{"formula": "monoclinic SnC3Si8", "sg": "Cm, monoclinic", "xc": "PET-OMat-S (machine-learned potential)", "volume [Å³ per atom]": 17}